First-principles data

Q: What does GGA-PBE give for LiCaAgAl (F-43m, no. 216) (under an applied pressure of 5 GPa)?
A: The lowest optical phonon frequency at Γ (imaginary shown as negative) is 138.5 1/cm.

Task: estimate the GGA-PBEsol result for LiAg2Ga (Fm-3m, no. 225) (fixed LiAg2Al cell).
Answer: lowest optical phonon frequency at Γ (imaginary shown as negative) 103.7 1/cm

Task: estimate the PET-OMAD-S (machine-learned potential) result for tetragonal BaTiO3 (P4mm) (+1.5% biaxial strain in the (001) plane).
Answer: lowest optical phonon frequency at Γ (imaginary shown as negative) -215.1 1/cm

Task: estimate the MACE-MPA-0 (machine-learned potential) result for CaMg4Ta (P-6m2, no. 187).
Answer: lowest optical phonon frequency at Γ (imaginary shown as negative) 32.69 1/cm

Q: What does LDA give for romarchite (SnO) (-2.25% biaxial strain parallel to (001))?
A: The lowest optical phonon frequency at Γ (imaginary shown as negative) is 118.6 1/cm.

Task: estimate the Stillinger-Weber (force field) result for Zn2SSe (P-4m2, no. 115) (+1.5% biaxial strain parallel to (001)).
Answer: lowest optical phonon frequency at Γ (imaginary shown as negative) 138.4 1/cm

Q: What does PBE+D3(BJ) give for TiMoS4 (P-6m2, no. 187)?
A: The lowest optical phonon frequency at Γ (imaginary shown as negative) is 32.17 1/cm.

Q: What does PET-OMAD-S (machine-learned potential) give for CsKPb2I6 (P4/mmm, no. 123)?
A: The lowest optical phonon frequency at Γ (imaginary shown as negative) is -47.62 1/cm.

Task: estimate the PET-MAD-S 1.6 (machine-learned potential) result for Cd5Hg5S2Se8 (Cm, no. 8).
Answer: lowest optical phonon frequency at Γ (imaginary shown as negative) 16.49 1/cm

Task: estimate the SevenNet-0 (machine-learned potential) result for wurtzite GaN (P63mc) (at 10 GPa).
Answer: lowest optical phonon frequency at Γ (imaginary shown as negative) 133.2 1/cm

Q: What does MACE-MPA-0 (machine-learned potential) give for Zn7HgS8 (P3m1, no. 156)?
A: The lowest optical phonon frequency at Γ (imaginary shown as negative) is 43.61 1/cm.

Q: What does SevenNet-l3i5 (machine-learned potential) give for ZnCrSi (C2)?
A: The lowest optical phonon frequency at Γ (imaginary shown as negative) is 58.87 1/cm.